When a Sc atom occupying a Ga lattice site complexed with a Mn atom occupying a Ga lattice site in GaN (charge -1, spin 5/2, about Cs symmetry, nucleus: Ga with 4 N at 1.90 to 1.96 Å, 3.19 Å from the atom with the most spin, mean of 2 alike) is calculated with r2SCAN on HSE06 geometries (remark: the isotropic part lacks core polarization; in a test radical the isotropic part was over 25% off the all-electron value), the isotropic hyperfine parameter a(⁶⁹Ga) is 10.9 MHz and the Ga-69 dipolar hyperfine constant A_dip (A∥ = A_iso + 2A_dip) is 0.55 MHz.